[r2SCAN+SOC] RhPd2Cu9 [P4/mmm], neutral vacancy on the rhodium sublattice, calculated in a cell of 48 atoms: density of states within about 0.4 eV of the Fermi level = 0.482 states/eV per atom
[HISS+SOC] Ga2SnTe [I-42d], (110) surface, 13.1 Å film: calculated smallest direct gap = 1.151 eV
[HISS] W2Mo3S9Se, neutral S vacancy (site 8 of 9) in a sheet, 30-atom cell (remark: doubtful): electron affinity = 4.55 eV
[TM] SrZn2Al2 [I4/mmm] (remark: doubtful: it includes the strain energy of another functional's geometry): formation energy = -0.23 eV/atom
[GGA-PBEsol] Cs6KNaS4 [I-42m]: formation energy = -1.01 eV/atom
[GGA-PBEsol] α-vanadium pentoxide, yttrium dopant on a vanadium site, substituted fraction x = 1/8: calculated widest gap near the Fermi level = 0.539 eV, calculated gap between filled and empty levels = 0.539 eV; vs measured: undoped V2O5 (Pmmn): band gap 2.2 eV (indirect)
[GGA-PBEsol] Nb2Ru(10-10) surface [P-3m1], film thickness 15.6 Å: density of states within about 0.2 eV of the Fermi level = 0.735 states/eV per atom
[OFR2] CdSb2 [P-3m1]: density of states within about 0.2 eV of the Fermi level = 0.423 states/eV per atom
[r2SCAN+SOC] K2IrBr6 [Fm-3m], neutral Br vacancy, 36-atom cell, from the pure elements (remark: doubtful: it includes the strain energy of another functional's geometry): formation energy = 1.35 eV
[HSE] CrPd2Au6(010) surface [C2/m], film thickness 4.0 Å (remark: not the ground state): work function = 5.06 eV
[GGA-PBEsol] KB2BiO6 [P-1]: volume = 13.5 Å³/atom
[r²SCAN] TaMo11Ir4 [Immm], near configuration: shortest distance between the two Ta atoms = 2.580 Å
[MACE-MPA-0 (machine-learned potential)] SrPdAl3(100) surface [I4mm], film thickness 10.8 Å: surface energy = 0.96 J/m2
[rev-vdW-DF2] MgRu2Al3 [P4/mmm], (101) surface, 11.7 Å film (remark: doubtful: it includes the strain energy of another functional's geometry): surface energy = 2.25 J/m2
[r2SCAN+D3(BJ)-ATM] Y6In2N [Fm-3m], (111) surface, 11.1 Å film: density of states within about 0.2 eV of the Fermi level = 1.067 states/eV per atom
[PBEsol+DMFT] VCo3 [Pm-3m], (111) surface, 8.0 Å film: largest lasting moment of a d shell in the paramagnet = 0.413 μB, largest instantaneous moment of a d shell = 1.929 μB, mass enhancement of the quasiparticles = 1.590
[optB88-vdW] Nb5Ag [P2/m]: calculated band gap = 0.00 eV
[optB86b-vdW] MgLaIrGe2(100) surface [I-4m2], film thickness 6.2 Å: density of states within about 0.2 eV of the Fermi level = 0.738 states/eV per atom
[HSE] FePdNi(100) surface [I4mm], film thickness 3.9 Å (remark: doubtful: the result may have an error that comes from the set-up or the analysis): largest spin moment on one atom = 3.568 μB
[r²SCAN] Ra2AsI [R-3m]: volume = 46.2 Å³/atom
[AM05] RuSe2 [Pa-3], (001) surface, 9.0 Å film: electron affinity = 4.17 eV
[HSE12s] Y3Rh3In2 [P6_3/mcm], neutral indium-on-rhodium antisite, calculated in a cell of 32 atoms: density of states within about 0.4 eV of the Fermi level = 0.524 states/eV per atom
[r2SCAN+SOC] Ca3MgAg2 [P4/mmm]: density of states within about 0.4 eV of the Fermi level = 0.694 states/eV per atom
[PET-OMat-S (machine-learned potential)] TaCuZn2(110) surface [P4mm], film thickness 4.0 Å: surface energy = 1.45 J/m2